Computed values

near-interface N_O in an a-Al2O3/a-InGaZnO4 stack, 0.6 Å into the amorphous InGaZnO4 from interface 2, at a site bonded to 1 Al + 1 Ga + 1 In by hybrid DFT (HSE06) (remark: one site in one model; a metastable level; the glass itself may hold the carrier; includes a wider rearrangement of the stack; not converged with the cell's size; an unsure charge correction; its depth differs with its charge; this method missed its lab check; includes rebonding) => vertical level above valence band of amorphous InGaZnO4 (charge +4 to +5) 0.21 eV, relaxation energy after the vertical transition (charge +4 to +5) 1.74 eV, mass-weighted displacement ΔQ between the charge states (+5/+4) 8.9 amu^½ Å